Simulation summary

B2GP-PLYP-D3(BJ)//ωB97X-D3(BJ) predicts that gaseous MoO(acac)2 (name: bis(acetylacetonato)oxomolybdenum) (remark: not checked against measurements) has a vertical ionization potential of 5.75 eV, an adiabatic ionization energy of 5.40 eV and a VEA of -0.01 eV.
B2GP-PLYP-D3(BJ)//ωB97X-D3(BJ) gives gaseous AlMe(NMe2) (name: (dimethylamido)(methyl)aluminium) (remark: not checked against measurements) a vertical ionization potential of 7.10 eV, an adiabatic ionization energy of 6.20 eV, a VEA of 0.58 eV, an adiabatic electron affinity (AEA) of 0.91 eV and a VDE (anion) of 1.16 eV.
r2SCAN-D4//ωB97X-D3(BJ) gives gaseous WO2F (name: fluorodioxotungsten) (remark: not checked against measurements) a vertical ionization potential of 10.36 eV, an adiabatic ionization energy of 9.72 eV, a VEA of 2.17 eV, an adiabatic electron affinity (AEA) of 2.32 eV and a VDE (anion) of 2.44 eV.
B2GP-PLYP-D3(BJ)//ωB97X-D3(BJ) gives gaseous ReO(NH2) (name: amidooxorhenium) (remark: not checked against measurements) a vertical ionization potential of 7.90 eV, an adiabatic ionization energy of 7.89 eV and a VEA of 1.18 eV.
PBE0-D3(BJ)//ωB97X-D3(BJ) predicts that gaseous AlI3 (name: aluminium triiodide) has a vertical ionization potential of 9.21 eV and an adiabatic ionization energy of 9.21 eV.
B2GP-PLYP-D3(BJ)//ωB97X-D3(BJ) predicts that gaseous GeCl3(Me-amd) (name: trichloro(N,N'-dimethylacetamidinato)germane) (remark: not checked against measurements) has a vertical ionization potential of 8.88 eV, an adiabatic ionization energy of 8.43 eV, an adiabatic electron affinity (AEA) of 1.12 eV and a VDE (anion) of 2.78 eV.
PBE0-D3(BJ)//ωB97X-D3(BJ) predicts that gaseous APTES (name: (3-aminopropyl)triethoxysilane) has a vertical ionization potential of 8.56 eV and an adiabatic ionization energy of 7.65 eV.
ωB97M-V//ωB97X-D3(BJ) predicts that gaseous NiCpH (name: (cyclopentadienyl)hydridonickel) (remark: not checked against measurements; spin-contaminated) has a vertical ionization potential of 8.50 eV.
PBE0-D3(BJ)//ωB97X-D3(BJ) predicts that gaseous GeOF2 (name: difluorooxogermanium) has a vertical ionization potential of 11.80 eV.
PBE0-D3(BJ)//ωB97X-D3(BJ) gives gaseous RhI3 (name: rhodium triiodide) (remark: not checked against measurements; a ground state's spin is unsure) a vertical ionization potential of 8.50 eV, an adiabatic IP (cation undergoes rearrangement) of 8.62 eV and an adiabatic electron affinity (AEA) of 3.82 eV.
PBE0-D3(BJ)//ωB97X-D3(BJ) gives gaseous NbFCl4 (name: tetrachlorofluoroniobium) (remark: not checked against measurements) a vertical ionization potential of 11.18 eV, an adiabatic ionization energy of 10.25 eV, a VEA of 2.46 eV, an adiabatic electron affinity (AEA) of 3.15 eV and a VDE (anion) of 3.43 eV.
r2SCAN-D4//ωB97X-D3(BJ) predicts that gaseous HfCpBr2 (name: dibromo(cyclopentadienyl)hafnium) (remark: not checked against measurements) has a vertical ionization potential of 6.84 eV, an adiabatic ionization energy of 6.75 eV and a VEA of 0.59 eV.